Simulation summary

adsorbed H atom on O-precovered Mo(110), O precoverage 10.7 × 10¹⁴ cm⁻², 1.12 nm² surface supercell / optB88-vdW//rev-vdW-DF2 (remark: the same calculation in rev-vdW-DF2 missed its lab check on clean surfaces; the layer rearranges into a lower form than its reference; the layer has a lower arrangement that the search missed) / H₂(g)-referenced formation energy -0.43 eV / shift in adsorption energy vs. the clean surface (positive if weaker) 0.24 eV
atomic O adsorbed on Ru(0001) precovered with 1.3 chd per nm², 1.59 nm² cell, chd: 1,3-cyclohexadiene / optB88-vdW//rev-vdW-DF2 (remark: the same calculation in rev-vdW-DF2 missed its lab check on clean surfaces; the search may have missed a lower arrangement of the layer) / formation energy w.r.t. H₂O(g) + H₂(g) -0.67 eV
O₂ interstitial in amorphous InGaZnO₄ with a low mass density of 5.24 g cm⁻³, EF = E_CBM, with respect to O₂(g), site bordering a void, geometry at charge 0: spin-triplet O₂, both O atoms without metal bonds / HSE06 hybrid DFT (remark: a learned potential made the glass; not checked against measurements, and a related check on crystals missed; without dispersion; one site in one model) / ΔEf (charge 0) -0.02 eV
CH₂CHC(O)CHCC(ads) on Rh(211) / rev-vdW-DF2 (remark: this method missed its lab check) / E_f [CH₄(g)/H₂O(g)/H₂(g) reference] 5.78 eV